[r2SCAN+U] Rb3VNF5 (space group I4/m, tetragonal): magnetic moment per atom = 0.00 Bohr magnetons per atom
[r2SCAN] V2O2(OH)3 (space group Cm): magnetic moment per atom = 0.00 Bohr magnetons per atom
[r2SCAN] RbAg2SbS4 (space group I-42m): magnetic moment per atom = 0.00 Bohr magnetons per atom
[r2SCAN+rVV10] NbVCl6 (space group P-31m) (remark: the magnetic order is undecided): magnetic moment per atom = 0.00 Bohr magnetons per atom
[r2SCAN] La3BN2(CN2)3 (space group P2/m, monoclinic): magnetic moment per atom = 0.00 Bohr magnetons per atom
[r2SCAN+rVV10] NaMgAs (space group R-3m, rhombohedral): magnetic moment per atom = 0.00 Bohr magnetons per atom
[PBE0] HeNaCl (space group F-43m): magnetic moment per atom = 0.00 Bohr magnetons per atom
[r2SCAN+U+rVV10] MnRuBr5 (space group C2/m): magnetic moment per atom = 0.57 Bohr magnetons per atom